Calculated properties

The nearest metal to an H on metal at interstitial H (charge -1) in reduced-density amorphous InGaZnO4 (ρ = 5.24 g cm⁻³) was studied in LAK ΔSCF on r2SCAN geometries (remark: not checked against measurements; a learned potential made the glass; without the cell's charged background, about 0.2 eV higher per unit of positive charge; some sites include a lasting rearrangement of the glass; most sites probably have a lower form), where its core-level In 3d binding-energy shift (relative to its element's mean in the defect-free film, mean over 10 sites where that is In) equals -0.25 eV, its core-level In 3d binding-energy shift (relative to its element's mean in the defect-free film, lowest of 10 sites where that is In) equals -0.58 eV, its core-level In 3d binding-energy shift (relative to its element's mean in the defect-free film, highest of 10 sites where that is In) equals 0.41 eV, its core-level In 3d binding-energy shift (relative to its element's mean in the defect-free film, mean over the 5 sites where it's bonded to 4 O and 1 H) equals -0.23 eV and its core-level In 3d binding-energy shift (relative to its element's mean in the defect-free film, mean over the 5 sites where it's bonded to 5 O and 1 H) equals -0.26 eV.
An In atom (neighbours O at 2.05, 2.14, 2.19, 2.20 and 2.54 Å; H at 1.86 Å; nearest metal In at 3.13 Å; 1.86 Å from the defect) at interstitial H (charge -1; as H on metal; nearest metals In at 1.9 Å, In at 1.9 Å, In at 2.7 Å, In at 2.7 Å and In at 3.4 Å) in am-In2O3 was studied in LAK ΔSCF on r2SCAN geometries (remark: not checked against measurements; a learned potential made the glass; usually not the lowest form at this charge; includes a lasting rearrangement of the glass; without the cell's charged background, about 0.2 eV higher per unit of positive charge), where its core-level In 3d binding-energy shift (relative to its element's mean in the defect-free film) equals -0.46 eV.
An In atom (with a share of the trapped electrons; neighbours O at 2.06, 2.16, 2.27 and 2.47 Å; nearest metal In at 2.80 Å; 3.88 Å from the defect) at interstitial H (charge -1; as a hydroxyl; nearest metals In at 2.7 Å, In at 2.7 Å, In at 2.7 Å, In at 2.8 Å and In at 2.9 Å) in amorphous In-Ga oxide (In:Ga = 3:1) was studied in LAK ΔSCF on r2SCAN geometries (remark: not checked against measurements; a learned potential made the glass; it may ionize in a larger cell; metals trap two of the electrons, and in HSE06 such forms are almost never as stable as charge +1; without the cell's charged background, about 0.2 eV higher per unit of positive charge), where its core-level In 3d binding-energy shift (relative to its element's mean in the defect-free film) equals -0.86 eV.